First-principles data

According to HISS, a complex of the O vacancy and a C atom occupying an O lattice site in monoclinic hafnium dioxide (O sites with 4 Hf ligands, mean bond length 2.20 Å, and 3 Hf ligands, mean bond length 2.08 Å, net spin moment 1 μB when the charge is -1 and 0 μB when it is -2, metastable geometry at charge -2) (remark: the host also self-traps holes; such values missed their lab check) has a vertical emission energy if radiative (hole capture at charge -2) of 4.60 eV.